Computed values

formula & space group & system & method & remark & result \\
\hline
NaLiZnTe2 & I-4m2 & - & GGA-PBEsol & - & electron effective mass m* 0.13 m_e \\
FeTeMoO6 & P21212 & - & rVV10 & not the ground state; without LO-TO splitting & ω_max(Γ) 912 1/cm \\
NaIn2Br3 & Immm & - & GAM & - & electron effective mass m* 0.46 m_e \\
Fe2MnPd & Fm-3m & - & r²SCAN & - & density of electronic states g(E) within roughly 0.2 eV on either side of the Fermi level 0.876 states/eV per atom; Fermi velocity averaged over the Fermi surface 3.186 10⁵ m/s; spin polarisation near the Fermi level -67.04 %; largest local spin magnetic moment μ_spin 3.569 μ_B \\
Zr6AuZn & Pm-3 & - & GGA-PBEsol & - & volume per atom 20 Å³ per atom \\
Sc8Au6ZnIn & C2/m & - & r²SCAN & - & E_form -0.8 eV per atom \\
BiP & R3m & 0.5 GPa & BEEF-vdW & - & calculated smallest direct gap 0.439 eV \\
In3Ga2BSb6 & P3m1 & (11-20) in-plane biaxial strain of -2% & GGA-PBEsol & - & volume per atom 29 Å³ per atom \\
Ba2PbS3 & P-3m1 & - & WC & - & stiffness matrix element C33 73.71 GPa; stiffness matrix element C44 39.52 GPa; Poisson's ratio from the Hill-averaged bulk and shear moduli 0.277; polycrystalline P-wave velocity 4.016 km/s; transverse acoustic velocity v_T in polycrystalline form 2.231 km/s; Debye temperature from elastic wave velocities 238.6 K \\
Li2InNiF8 & Cmmm & 9 GPa & LDA+U & - & total magnetic moment per atom 0.2 μ_B/atom \\
HfZnBi & I4/mmm & - & PET-MAD-S 1.6 (machine-learned potential) & - & volume per atom 22 Å³ per atom \\
Zr5MnSb3 & P6_3/mcm & non-spin-polarized & GGA-PBEsol & - & calculated energy band gap 0.0 eV \\
Cr3Mo3Ge2 & R32 & - & PET-OMat-S (machine-learned potential) & - & E_form -0.1 eV per atom \\
Ca2Hf2S3O3 & Fmm2 & - & DFT-LDA & doubtful: it includes the strain energy of another functional's geometry & E_form -2.9 eV per atom \\
Ti6Fe5Al & Immm & 4 GPa & OFR2 & - & density of electronic states g(E) within roughly 0.4 eV on either side of the Fermi level 0.822 states/eV per atom \\
Pd4In3 & I4/mmm & using the Ag4In3 cell parameters & SOGGA11 & doubtful & density of electronic states g(E) within roughly 0.2 eV on either side of the Fermi level 0.476 states/eV per atom \\